Q: What does transition-state theory on optB88-vdW//r2SCAN+rVV10 give for tetrakis(dimethylamido)hafnium adsorbed on a full inhibitor layer of acetic acid (bound by AcOH + OH* → C2H3O2* + H2O; 0.7 per nm²) on methylated amorphous SiO2 with 2.8 Si-CH3/nm² and 1.4 OH/nm² (model of SiOCH) (1.45 nm² cell) (remark: not checked against measurements; one patch of a glass that a learned potential made; the slab may have a lower form; with estimated vibrations)?
A: The Arrhenius desorption activation energy of the intact molecule at 250 °C is 0.98 eV, the log10 of the first-order rate constant for molecular desorption in s⁻¹ at 150 °C is 7.4, the log10 of the first-order rate constant for molecular desorption in s⁻¹ at 250 °C is 9.7 and the log10 of the first-order rate constant for molecular desorption in s⁻¹ at 350 °C is 11.2.

Q: What does r2SCAN ΔSCF on r2SCAN+rVV10 geometries give for a C atom (in a molecule with no bond to the surface; bonded to H and 2 O) of intact adsorbed HCOOH on α-Al2O3 (0001) (hydroxylated, bridging OH: 15.3 nm⁻²) (coverage 0.73 per nm²) (remark: not checked against measurements; less sure, as electrons probably drifted into a level that the hole pulls down)?
A: The C 1s CLS (ref. C bonded to H and 2 O in HCOOH gas) is -2.05 eV and the final-state (screening) part of the C 1s shift (relative to C bonded to H and 2 O in gaseous HCOOH) is -1.40 eV.

Task: estimate the PBEsol ΔSCF on r2SCAN+rVV10 geometries result for a C atom (in C14H17Ru; bonded to 3 H and C) of the adsorbed product of the step Ru(EtCp)2 → C14H17Ru* + H* (Ru(EtCp)2 dissociates at a C-H bond of an ethyl's CH3) on (2×2)-O_hcp/Ru(0001) at θ_O = 0.25 (coverage 0.99 per nm²) (remark: its lab check passed, but had no case like this; the product may have lower forms).
Answer: Fermi-referenced C 1s XPS binding energy calibrated to a single measured peak 284.32 eV

Task: estimate the DD-PBE0 result for oxygen interstitial defect in amorphous In-Ga-Zn oxide of metal composition In:Ga:Zn = 1:2:1 (at a site where it rests at charge 0 as a peroxide ion, with O bonded to Ga at 1.89 Å, Zn at 2.09 Å, and O bonded to Zn at 2.03 Å, In at 2.16 Å) (remark: a learned potential made the glass; not checked against measurements, and a related check on crystals missed; a single hole may be bound too weakly; one site in one model; a lower form of another sort isn't counted).
Answer: effective two-electron correlation energy (U_eff) -1.72 eV

Task: estimate the RPBE + dilute-defect thermodynamics result for the Ta vacancy in tantalum trialuminide (Al3Ta) [I4/mmm, #139] (D022 structure) (remark: the same calculation in r2SCAN missed its lab check on diffusion in compounds).
Answer: effective defect formation energy E_f,eff from the local Arrhenius slope of concentration at 300 °C, stoichiometric compound 1.16 eV, effective formation energy at 300 °C with 0.2 at.% excess Al 0.00 eV and effective formation energy at 300 °C with 0.2 at.% excess Ta 2.03 eV

Q: What does DFT (r2SCAN) give for an O atom (bonded to 1 In and 2 Ga; 3.19 Å from the defect) at an O vacancy holding one H (charge +1; as H on metal; the missing O was bonded to 3 In and 1 Zn; nearest metals Zn at 1.9 Å, In at 2.0 Å, In at 2.4 Å, In at 2.4 Å and Ga at 3.5 Å) in amorphous InGaZnO4 (remark: not checked against measurements; a learned potential made the glass; without the cell's charged background, about 0.2 eV higher per unit of positive charge; with the core hole its sign may differ)?
A: The initial-state contribution to the O 1s binding energy shift from the average over O atoms in the defect-free film is 0.20 eV and the ΔEB(O 1s, initial state) with respect to the same site in the defect-free cell is 0.02 eV.

Task: estimate the rev-vdW-DF2 result for the reaction AlH(N(CH3)3)* → AlH* + N(CH3)3* on Al-terminated θ-CuAl2(001) (remark: this method puts whole depositions too far uphill).
Answer: reaction energy for separately adsorbed reactants and products -0.05 eV

Task: estimate the B2GP-PLYP-D3(BJ)//ωB97X-D3(BJ) result for the gas-phase dissociation GaH(OH) → GaH + OH (remark: not checked against measurements).
Answer: bond cleavage energy at 0 K 2.97 eV

Task: estimate the r2SCAN + Kubo-Greenwood on PBEsol geometries result for anti-site disordering in palladium silicide (Pd2Si) [P-62m, #189] (long-range order parameter 0.90, where 1 is ordered and 0 random, atoms at rest, averaged over directions) (remark: not checked against measurements; part may come from the host's own distortion; a cell changed shape, which a film might not allow).
Answer: ρ0 92.7 μΩ·cm

Q: What does r2SCAN+rVV10 give for a Zr atom (in C9H24N3Zr; bonded to 3 N, and to 2 O of the surface) of the adsorbed product of the step O-H* + Zr(NEtMe)4 → O-Zr(NEtMe)3* + HNEtMe on hydroxylated (-111) face of monoclinic-phase ZrO2 bearing 4.5 bridging OH groups per square nanometer (coverage 0.75 per nm²) (remark: the product may have lower forms)?
A: The shortest Zr–N bond is 2.09 Å, the Zr-N bond length (max) is 2.23 Å, the shortest Zr–O bond length to the surface is 1.91 Å, the longest adsorbate–surface Zr–O bond is 2.23 Å and the perpendicular height above the outermost heavy atom of the adsorbate-free substrate is 1.2 Å.

Task: estimate the HISS result for an O vacancy near the interface of amorphous SiO2 on amorphous InGaZnO4 (model 2) (2.1 Å into the amorphous InGaZnO4 from interface 2) (remark: one site in one model; one charge is only metastable; a lower structure may be missing; the same calculation in HSE06 missed its lab check).
Answer: ε(+2/+1) − E_VBM, a-InGaZnO4 5.13 eV

Task: estimate the ωB97M-V//ωB97X-D3(BJ) result for gaseous TaI (name: tantalum monoiodide) (remark: not checked against measurements; includes a large, rough spin-orbit shift; probably a little low, as the bonds to iodine come out too short).
Answer: vertical electron detachment energy of the anion 1.96 eV

Task: estimate the rev-vdW-DF2 result for the band of the Si-N stretch of NH2 bonded to Si (mixed with the motion of the slab's own bonds; one mode per cell) at the reacting site before the step N-MoF5* + N2H4 → N-MoF4(NHNH2)* + HF (earlier: MoF6 binds at N-H and loses F as HF; one surface proton had also moved) on β-Si3N4(0001) functionalized with NH2 at 6.0/nm² and NH at 6.0/nm² (1.5 nm² cell) (remark: such values missed their lab check in r2SCAN+rVV10; less sure, as it couples to atoms that were held).
Answer: harmonic wavenumber 845 1/cm

Q: What does r2SCAN on r2SCAN+rVV10 geometries give for a surface Mo atom (bonded to H and 10 Mo, and to 2 B of the adsorbate; level with the adsorbate-free surface's top heavy atom) beside reacted B2H6 (split into B2H5 (on Mo) and H (on Mo)) on clean Mo(110) surface (coverage 0.89 per nm²) (remark: other products may be lower)?
A: The ground-state Bader charge of Mo is 0.34 e and the final-state Bader charge of Mo, including the core-hole charge is -0.15 e.

Q: What does DD-PBE0 on r2SCAN geometries give for an additional ruthenium atom in the amorphous Si2N2O matrix (mean over cells' lowest sites) (remark: not checked against measurements; a learned potential made the glass; the guest binds to a flaw of the glass in some cells)?
A: The ε(3+/2+) − Ev is 0.12 eV, the ε(2+/+) − Ev is 1.62 eV, the ε(+/0) − Ev is 2.17 eV and the ε(0/-) − Ev is 3.17 eV.

Q: What does r2SCAN+rVV10//rev-vdW-DF2 give for layer of N adatoms on the (110) surface of CoSi2 with mixed Co-Si termination (1.21 nm² cell) (remark: not checked against measurements; the surface itself rearranges; may be too high, as it was run without spin; may be far too high, as forms that rebuild the surface were set aside)?
A: The ΔEf per adsorbate at 14.8 nm^-2 vs. N2(g), mean is -0.66 eV.